Computed values

Cmc21 Ca3Ti2O7(100) on F-43m GaAs(100) by r2SCAN+rVV10 with HSE06 band edges -> VBO (Ca₃Ti₂O₇ relative to GaAs) -3.19 eV, CBO (Ca₃Ti₂O₇ relative to GaAs) -0.464 eV
monoclinic NbAs₂(201̄) on top of tetragonal Li₂CN₂(100) by r2SCAN+rVV10 with HSE06 band edges (remark: this method failed a lab check: a barrier's change between two metals on one substrate) -> Schottky barrier to the conduction band 2.76 eV, Schottky barrier to the valence band 2.15 eV
F-43m SiGe(110) on Pnma GeSe(001) by r2SCAN+rVV10 with HSE06 band edges -> VBO (SiGe relative to GeSe) 0.282 eV, CBO (SiGe relative to GeSe) -0.0420 eV
ZnBe₃Te₄ in I4̄2m by HISS -> band gap calculated with HISS 3.00 eV, offset of the lowest direct gap above the band gap calculated with HISS 0.00 eV
In(101) on top of MoN(0001) by r2SCAN+rVV10 -> work of separation (WoS) 1.88 J/m², work of adhesion (lesser of the work of separation and twice the metal surface energy) 1.03 J/m², contact angle θ 0 degrees, equilibrium interface separation deq 1.71 Å
cuprite Cu₂O(111) covered by zircon-type TbVO₄(110) by r2SCAN+rVV10 -> work of interfacial separation 1.24 J/m², shortest distance across the interface 1.84 Å, dipole potential step across the interface 0.164 eV
monoclinic Ga₂O₃(100) covered by tetragonal Ba₂SnO₄(001) by r2SCAN+rVV10 -> work of interfacial separation 0.822 J/m², shortest distance across the interface 1.98 Å, dipole potential step across the interface -2.31 eV
cubic CdSe(100) covered by cubic Hg₃S₂Cl₂(100) by r2SCAN+rVV10 -> work of interfacial separation 0.827 J/m², shortest distance across the interface 2.51 Å, dipole potential step across the interface 0.592 eV
Cr(110) on ZrO2(110) (polar orthorhombic hafnia structure) by r2SCAN+rVV10 -> equilibrium interface separation deq 1.40 Å
C38-type manganese aluminum germanide by r²SCAN -> compression modulus 110 GPa
fluorite-type PrH₂(110) on top of trigonal HfS₂(0001) by r2SCAN+rVV10 with HSE06 band edges (remark: this method failed a lab check: a barrier's change between two metals on one substrate; 4f levels left out) -> Schottky barrier to the conduction band 0.222 eV, Schottky barrier to the valence band 1.62 eV
I4/mmm Ba2ZrO4(001) on F-43m GaAs(110) by r2SCAN+rVV10 -> work of interfacial separation 0.559 J/m², shortest distance across the interface 1.85 Å, dipole potential step across the interface -2.51 eV
Sc₃MnC₃ in Cmcm by r²SCAN -> heat of formation -0.52 eV/atom
PbFCl-type CaHBr(001)/cubic TiPtSn(100) heterojunction by r2SCAN+rVV10 with HSE06 band edges -> VBO (CaHBr relative to TiPtSn) -3.15 eV, CBO (CaHBr relative to TiPtSn) 0.797 eV
Fd-3m MgCu2(100) on P42/nmc ZrO2(100), fit 3 by r2SCAN+rVV10 with HSE06 band edges (remark: this method failed a lab check: a barrier's change between two metals on one substrate) -> Schottky barrier to the conduction band 1.31 eV, Schottky barrier to the valence band 4.39 eV
fcc Cu(110) on top of tetragonal CdSnP₂(110), coincidence cell 2 by r2SCAN+rVV10 with HSE06 band edges (remark: this method failed a lab check: a barrier's change between two metals on one substrate) -> Schottky barrier to the conduction band 0.354 eV, Schottky barrier to the valence band 0.845 eV